DFT results

Cs<sub>2</sub>SnPbBr<sub>6</sub> (space group P4/mmm) was studied in DFT-r2SCAN, where its energy of mixing ΔE<sub>mix</sub> (reference states: CsPbBr<sub>3</sub> and CsSnBr<sub>3</sub>, both in space group Pm-3m) equals 1.381 meV per atom.